DFT results

With r2SCAN+rVV10 with PBEsol's Born charges and ε∞, we obtain for a (110) superlattice of perovskite BaTiO3 and BaSnO3 (3 and 1 cation planes in turn, stress-free, space group Pmm2, pseudocubic axes a ≤ b, single domain at 0 K and fixed strain) (remark: this method missed its lab check; the cell is polar, so this may be a frozen ferroelectric's response) a lowest principal static dielectric constant of 21.2, a middle eigenvalue of the static dielectric tensor of 66.0 and a largest principal static dielectric constant of 185. Calculations on an isolated 1.81 nm thick (112) slab of niobium arsenide (space group I4<sub>1</sub>md) (16 atomic layers thick, different top and bottom surfaces, topmost layer Nb, current flow along [1-10] at 300 K, from projections on atom-centered spheres) with r2SCAN (remark: magnetic here, unlike the bulk, perhaps spuriously; functionals differ widely on its moments; another spin state competes; the density wasn't fully converged) yield a proportion of the total ballistic conductance G<sub>bal</sub> in atomic plane 13 from the top (a plane of niobium) of 8.0 %, a proportion of the total ballistic conductance G<sub>bal</sub> in atomic plane 14 from the top (a plane of arsenic) of 1.3 %, a proportion of the total ballistic conductance G<sub>bal</sub> in atomic plane 15 from the top (a plane of niobium) of 28.3 % and a proportion of the total ballistic conductance G<sub>bal</sub> in atomic plane 16 from the top (a plane of arsenic) of 2.2 %. Calculations on CH<sub>3</sub>NCH<sub>2</sub>* → CH<sub>3</sub>NCH* + H*, Al/Cu-terminated θ-CuAl<sub>2</sub>(101) with harmonic transition-state theory on r2SCAN+rVV10//rev-vdW-DF2 (remark: the same calculation in rev-vdW-DF2 missed its lab check on barriers) yield a log10 of the rate constant of the forward reaction in s⁻¹ at 200 °C of 4.4, a log10 of the rate constant of the forward reaction in s⁻¹ at 300 °C of 6.1, a log10 of the rate constant of the forward reaction in s⁻¹ at 400 °C of 7.3, a 300 °C reverse rate constant per site at unit coverages, log10(k/s⁻¹) of 5.6 and a log10 of the fraction of gas-phase collisions with the surface that lead to reaction at 300 °C of 0.0. With transition-state theory on r2SCAN+rVV10, we obtain for the reaction N-H* + MgCp2 → N-Mg(C5H5)* + CpH (first ligand exchange) on TiN(111) capped by a complete NH layer occupying the next N layer's sites (0.93 nm² slab cell) (remark: this method missed its lab check on barriers) a base-10 logarithm of the rate constant (s⁻¹) at 100 °C, with an intermediate as the initial state of 4.9, a base-10 logarithm of the rate constant (s⁻¹) at 200 °C, with an intermediate as the initial state of 6.5, a base-10 logarithm of the rate constant (s⁻¹) at 300 °C, with an intermediate as the initial state of 7.6 and a base-10 logarithm of the rate constant (s⁻¹) at 400 °C, with an intermediate as the initial state of 8.4. Calculations on asymmetric-dimer Si<sub>0.5</sub>Ge<sub>0.5</sub>(100)-p(2×2) dosed from the pristine state to 0.8 adsorbed O per nm² (lateral cell area of 1.23 nm²) with r2SCAN+rVV10 (remark: a rebuilt layer, which a real surface needn't reach; one random arrangement of the alloy) yield a mean Bader charge before modification of surface Si bonded to 1 O of the added atoms of 0.04 e, an average Bader charge on surface Si atoms with 1 added O, after surface modification of 0.91 e, a mean bond length before surface modification of the Si–Ge and Si–Si backbonds that stay unbroken (surface Si that binds 1 of the added O atoms) of 2.421 Å and a mean interatomic distance along the retained back-bonds between surface Si bound to 1 newly introduced O and its Ge and Si neighbours, following modification of 2.387 Å. With r2SCAN+rVV10 + transition-state theory with a kT/h prefactor, we obtain for an O vacancy near the interface of amorphous SiO2 on monolayer MoS2 (3.2 Å into the amorphous SiO2 from interface 1, total charge +1, reaction: Si-H-Si → Si-Si + H on a nearby anion) (remark: one path at one site in one model; the products have a lower arrangement; not checked against measurements) a zero-point-corrected log10 of the reverse reaction rate in s⁻¹ at 125 °C of -6.8 and a zero-point-corrected log10 of the reverse reaction rate in s⁻¹ at 400 °C of 1.5. With PBEsol ΔSCF on r2SCAN+rVV10 geometries, we obtain for an S atom (bonded to H and C, and to Pt of the surface) of intact adsorbed EtSH on pristine platinum (111) substrate (θ = 0.94 nm⁻²) (remark: not checked against measurements) a core-level S 2p3/2 binding-energy shift (relative to S bonded to H and C in gaseous EtSH, after adding the adsorbate-free surface's work function) of 0.05 eV. With HSE06 on r2SCAN geometries, we obtain for an O atom (bonded to 4 In; 2.39 Å from the defect) at an O vacancy with one H 4.1 Å away (charge +1; as H on metal; the missing O was bonded to 4 In; the metals nearest to the vacant site are In at 2.2 Å, In at 2.3 Å, In at 2.5 Å, In at 2.7 Å and Zn at 2.9 Å) in amorphous In-Zn-O with In:Zn = 5:1 (remark: such values missed their lab check; a learned potential made the glass) a nuclear quadrupole coupling constant C_Q of ¹⁷O of 2.52 MHz. Calculations on the Si(CH<sub>3</sub>)<sub>2</sub>(OH)-OSiH<sub>3</sub> + H2O reaction (aqueous, NH<sub>3</sub>-assisted, Si-O cleavage, low-k OSG cluster model) (associative attack at 1 molar etchant, with 3 more water molecules included explicitly) with LC-ωPBE-D3(BJ)/SMD//B3LYP-D4 (remark: this method missed its lab check) yield an effective activation Gibbs energy at 25 °C (maximum rise above the lowest preceding minimum, reactants included) of 84.2 kJ mol⁻¹ and a log10 of the Eyring rate constant per bond (s⁻¹) at 25 °C and 1 M etchant of -2.0. With HSE06+D3(BJ)//r2SCAN+rVV10, we obtain for the Sn_n cluster (n = 2) on silylated α-cristobalite SiO<sub>2</sub>(101) (OSiMe3 coverage 2.4 nm⁻², OH coverage 2.4 nm⁻²) (most stable configuration found, no reaction with the surface) (remark: the same calculation in r2SCAN+rVV10 missed its lab check; an atom lies within the surface; may include a change of the surface itself; includes the cost of raising sunken adatoms to the surface) a cluster binding energy per atom vs. separated adatoms on the surface (positive = bound) of 0.85 eV and a reaction energy for cluster(N) → cluster(N−1) + isolated adatom, all adsorbed of 1.71 eV. With rev-vdW-DF2, we obtain for the band of the N-H stretch of hydrogen-bonded NH bonded to two Si (2 modes per cell) on amorphous Si3N4 with 4.3 F and 4.3 NH per nm² (lateral cell size 1.2 nm²) (remark: one small patch, and a learned potential made the glass) an average length of the bonds undergoing the stretching vibration of 1.024 Å. Calculations on an O vacancy near the interface of amorphous SiO2 on β-Ga2O3(-201) (6.1 Å into the β-Ga2O3 from interface 1, at a site bonded to 4 Ga) with HISS (remark: one site in one model; not converged with the cell's size; the same calculation in HSE06 missed its lab check) yield a (+2/0) defect level above E<sub>V</sub> of β-Ga<sub>2</sub>O<sub>3</sub> of 4.00 eV. Calculations on wurtzite AlN co-doped with Ca (25% of cation sites) and Sn (25% of cation sites) (σ = 0, single SQS configuration, Al<sub>24</sub>Ca<sub>12</sub>Sn<sub>12</sub>N<sub>48</sub>) with LDA (remark: not checked against measurements) yield an a lattice parameter of 3.345 Å and a lattice constant c of 5.271 Å. With r2SCAN, we obtain for N<sub>O</sub> in rhombohedral perovskite lanthanum aluminate (spin state with total moment 0 μB for defect charge +3 and 1 μB for defect charge +2, metastable form of the defect at charge +2) (remark: it has rearranged away from the named sites; one charge is never the lowest (negative U); one vibration describes it poorly; such barriers missed their lab check, and real ones can be far lower) a classical activation energy for hole capture at charge +2, from the CC diagram of 0.44 eV. With r2SCAN with a full core hole, we obtain for an O atom (neighbours Zn at 1.94 Å (which has 4 O), Zn at 1.97 Å (4 O), Zn at 2.00 Å (4 O), In at 2.19 Å (4 O); 3.15 Å from the defect) at an O vacancy (charge 0; the missing O was bonded to 1 In and 3 Zn; nearest metals Zn at 1.6 Å, In at 1.6 Å, Zn at 2.2 Å, Zn at 2.8 Å and In at 3.3 Å) in amorphous In-Zn-O with In:Zn = 1:2 (remark: such values missed their lab check; a learned potential made the glass; it may ionize in a larger cell) an E<sub>onset</sub>(with defect) − E<sub>onset</sub>(without defect) for the same atom's O K-edge absorption of 0.41 eV and a ΔE<sub>centroid</sub> (O K-edge XAS, relative to the same atom without the defect) of 0.12 eV. With r2SCAN+rVV10, we obtain for a Sn adatom on Cu(110) an energy change on exchange with a top-layer atom of 0.238 eV. Calculations on an O atom (bonded to H and Si, and to Hf of the surface; donating an H bond to O) of intact adsorbed SiMe3(OH) on OH-terminated m-HfO<sub>2</sub>(-111) (terminal OH: 2.3 nm⁻², bridging OH: 2.3 nm⁻²) (θ = 0.76 nm⁻²) with r2SCAN+rVV10 yield a length of the O–H bond of 1.02 Å, a length of the O–Si bond of 1.68 Å, an O–Hf bond length to the surface of 2.26 Å, a H-bond distance between its own H and the accepting O atom of 1.54 Å and a height relative to the topmost heavy atom of the surface before adsorption of 0.4 Å. With r2SCAN+rVV10, we obtain for a gain peak (mostly the antisymmetric C-H stretch of CH3 bonded to Si) in the infrared difference spectrum (after less before, reacting groups only, field normal to the surface, 20 cm-1 line width) of the step N-H* + SiMe3(NMe2) → N-SiMe3* + HNMe2 on saturated GaN(10-10) with one Ga–NH<sub>2</sub> bond per topmost Ga and one N–H bond per topmost N (lateral cell size 1.0 nm²) (remark: the product may have lower forms) a band position (harmonic approximation) of 3086 cm^-1. Calculations on an Zn atom inserted into amorphous Ir<sub>45</sub>Ta<sub>55</sub> (starting positions at the largest voids, after relaxation, mean over sites) with r2SCAN (remark: not checked against measurements; a learned potential made the glass) yield an E<sub>sol</sub> (ref. bulk Zn) of 0.20 eV. Calculations on an W atom inserted into amorphous Ta<sub>3</sub>N<sub>5</sub> (E<sub>F</sub> − E<sub>VBM</sub> = E<sub>g</sub>/2) with HSE06 on r2SCAN geometries (remark: not checked against measurements; a learned potential made the glass) yield a minimum-energy charge state q of 6 e. Calculations on polar orthorhombic (Pca21) ZrO<sub>2</sub> with La on 12.5% of the cation sites and Mo on 6.25% of the cation sites (σ = 0, single SQS configuration, Zr<sub>26</sub>La<sub>4</sub>Mo<sub>2</sub>O<sub>64</sub>) with r2SCAN+rVV10 yield a ρ of 6.052 g/cc and an effective polar phonon wavenumber of 267 cm^-1. With r2SCAN+rVV10, we obtain for the reaction Ga-O + NH3 → Ga-NH2 + H-O of one molecule with one Ga-O bond in amorphous Ga2O3 (at one 1.84 Å bond picked as typical, with the attacked Ga bonded to 4 O, and the leaving O to 3 Ga at angles of 114° and 114° to the bond) (remark: not checked against measurements; a learned potential made the glass; other bonds change too; the search is unsure in glasses with a metal; includes a lasting rearrangement of the glass) an energy of the molecular precursor state relative to the gas-phase molecule plus the empty glass of 0.27 eV. Calculations on the band of the O-H stretch of weakly hydrogen-bonded OH bonded to two Al (one mode per cell) at the reacting site after the step O-H* + Hf(MeCp)2Me(OMe) → O-Hf(MeCp)2(OMe)* + CH4 on hydroxylated α-Al2O3(0001), with 15.3 bridging OH per nm² (1.4 nm² cell) with r2SCAN+rVV10 (remark: such values missed their lab check in r2SCAN+rVV10; the product may have lower forms; rough for a hydrogen-bonded group) yield a ν<sub>anh</sub> (Morse estimate) of 3610 cm^-1. Calculations on the reaction Co(Me-amd)2* + H* → Co(Me-amd)* + HMe-amd* on Co/Si-terminated CoSi(100) precovered with 10.2 H per nm² (1.56 nm² cell, HMe-amd: N,N'-dimethylacetamidine, Me-amd: N,N'-dimethylacetamidinate) with harmonic transition-state theory on optB88-vdW//rev-vdW-DF2 (remark: the same calculation in rev-vdW-DF2 missed its lab check on clean surfaces' barriers; a lower minimum lies just before the saddle; DFT didn't follow the whole path; may be too fast, as any rise to the separated fragments isn't counted) yield a 200 °C forward rate constant per site at unit coverages, log10(k/s⁻¹) of -1.1, a 300 °C forward rate constant per site at unit coverages, log10(k/s⁻¹) of 1.5 and a 400 °C forward rate constant per site at unit coverages, log10(k/s⁻¹) of 3.4. Calculations on the aqueous oxidation of the Si-H bond of SiH-H on an edge of a ten-atom cage cut from silicon and capped with H, as on a (100) face (a cluster model of silicon) by ClO⁻ (reactants plus 3 explicit H2O, etchant conc. 1 M, multistep oxidative route) with PBE0-D3(BJ)/SMD//B3LYP-D4 (remark: this method missed its lab check; only the oxidant's O transfer was searched, and its Cl transfer may be much faster) yield an effective activation Gibbs energy at 25 °C (maximum rise above the lowest preceding minimum, reactants included) of 74.4 kJ mol⁻¹ and a log10 of the Eyring rate constant per bond (s⁻¹) at 25 °C and 1 M etchant of -0.2. Calculations on atomic H on PtSi(011), Si termination, axis convention b < a < c, precovered by 5.1 F per nm² (simulation cell of 1.58 nm² in the surface plane) with rev-vdW-DF2 yield a shortest interfacial H–Pt bond, adsorbate H to surface Pt of 1.62 Å. Calculations on Sb<sub>Ru</sub> in ruthenium (space group P6<sub>3</sub>/mmc) with PBEsol on r2SCAN geometries (remark: not checked against measurements) yield a dissolution energy of Sb, referenced to bulk Sb of 0.72 eV. Calculations on the band of the bend of OH bonded to two Zn (mixed with the bend of OH bonded to Ga; the higher in wavenumber of 2 such; one mode per cell) at the reacting site before the step O-H* + O-SiH2(NHtBu)* → (O)2SiH2* + tBuNH2 (earlier: SiH2(NHtBu)2 binds at O-H and loses NHtBu as tBuNH2) on OH-terminated amorphous InGaZnO<sub>4</sub> (6.9 OH nm⁻²) (lateral cell size 1.2 nm²) with PBEsol (remark: such values missed their lab check in r2SCAN+rVV10; one small patch, and a learned potential made the glass) yield a band position (harmonic approximation) of 916 cm^-1. Calculations on the reaction Ir(CH2CHCH2)(CO)3* → Ir(CH2CCH2)(CO)3* + H* on Ir(111) precovered with 3.1 CH2CHCH2 per nm² (1.61 nm² cell) with harmonic transition-state theory on r2SCAN+rVV10//rev-vdW-DF2 (remark: the same calculation in rev-vdW-DF2 missed its lab check on clean surfaces' barriers; a bond is so stretched that an adsorbate may be little more than its pieces; a ligand is bound by another atom than usual; the barrier may be far too high, as the path may not begin at the reactant's lowest pose; may be too fast, as any rise to the separated fragments isn't counted) yield a log10 of the rate constant of the forward reaction in s⁻¹ at 200 °C of 10.7, a log10 of the rate constant of the forward reaction in s⁻¹ at 300 °C of 11.1 and a log10 of the rate constant of the forward reaction in s⁻¹ at 400 °C of 11.5. With LAK with a full core hole on r2SCAN geometries, we obtain for an O atom (neighbours Zn at 1.90 Å (which has 3 O), Zn at 1.94 Å (4 O), Zn at 1.98 Å (4 O), Zn at 2.03 Å (4 O); 3.02 Å from the defect) at an O vacancy (charge 0; the missing O was bonded to 1 In and 3 Zn; nearest metals In at 2.1 Å, Zn at 2.2 Å, Zn at 2.5 Å, Zn at 2.7 Å and Zn at 3.1 Å) in amorphous In-Zn-O with In:Zn = 1:5 (broadened by 1 eV, energy scale aligned to the experimental peak of ZnO) (remark: not checked against measurements; a learned potential made the glass; it may ionize in a larger cell) an oxygen K-edge photoabsorption cross section at peak 1 of 2 of 0.64 Mb and an oxygen K-edge photoabsorption cross section at peak 2 of 2 of 1.04 Mb. Calculations on Sn(NMe2)4 adsorbed on Si(111), with one Cl on each top Si atom (non-dissociative adsorption, θ = 0.87 nm⁻²) with r2SCAN+rVV10 yield a Bader charge on the adsorbate (net, positive for electron loss) of 0.05 e and a vacuum energy level shift on adsorption of -0.41 eV. Calculations on a Hf atom (bonded to 6 O at 1.97 to 2.51 Å; 2.6 Å from the defect's centre; 0.7 Å into the amorphous Hf0.5Zr0.5O2 from the interface) at an O vacancy (charge +2; 2.7 Å into the amorphous Hf0.5Zr0.5O2 from the interface) in a stack of bilayer of a-Hf<sub>0.5</sub>Zr<sub>0.5</sub>O<sub>2</sub> on top of a-SiO<sub>2</sub> with r2SCAN ΔSCF on HSE06 geometries (remark: atoms' shifts narrowly missed their lab check; one small model of the interface; includes a wider rearrangement of the stack; atoms move off their sites; the frozen core made Hf's shifts 21% too large in test molecules) yield a ΔBE (Hf 4f, same atom, with defect minus without) of 0.97 eV.